{"compound": "trigonal GaAl₅N₃As₃", "space_group": "P3m1", "system": "tellurium replacing arsenic (next to 4 Al), 1 in 12", "method": "DFT (r2SCAN)", "electronic DOS in a window of about ±0.4 eV centered on the Fermi energy [states/eV per atom]": 0.067}
{"compound": "rhombohedral In₂Al₃Sb₅(112̄0)", "space_group": "R3m", "system": "9.0 Å film", "method": "HSE06+D3(BJ)-ATM", "ionization potential (IP) [eV]": 5.13}
{"compound": "NaBiZr2O6", "space_group": "C2/m", "method": "hybrid DFT (HSE06)", "computed band gap [eV]": 4.36}
{"compound": "hexagonal Sc₃In₂Ga₃", "space_group": "P6̄m2", "method": "DFT-PBE", "remark": "doubtful: it includes the strain energy of another functional's geometry", "formation energy from the elements [eV atom⁻¹]": -0.28}
{"compound": "GeSb2SeTe3", "space_group": "R3m", "method": "MACE-MPA-0 (machine-learned potential)", "remark": "doubtful: it includes the strain energy of another functional's geometry", "formation energy from the elements [eV atom⁻¹]": -0.17}
{"compound": "TiN(1 1 0)", "system": "6.0 Å film", "measured": "bulk TiN (rock-salt (B1), Fm-3m): band gap 0 eV (a metal, no gap)", "method": "rVV10", "computed band gap [eV]": 0.00}
{"compound": "monoclinic Cd₂In₃GaS₈", "space_group": "C2", "method": "PET-MAD-S 1.6 (machine-learned potential)", "G_H [GPa]": 16.17, "Young's modulus (Voigt–Reuss–Hill average) [GPa]": 42.02, "maximum zone-centre phonon frequency ω_max of the modelled cell [1/cm]": 341.1, "alloy formation enthalpy from the Ama2 parent compounds CdIn₂S₄ and CdGa₂S₄ [meV atom⁻¹]": 3.535, "isotropic Poisson ratio (VRH)": 0.300, "polycrystalline P-wave velocity [km/s]": 3.666}
{"compound": "tetragonal Co₂NiSi₆", "space_group": "I4/mmm", "system": "neutral silicon-site vacancy (next to 4 Co), 45-atom cell, from the pure elements", "method": "DFT (r2SCAN)", "formation enthalpy [eV]": 2.51}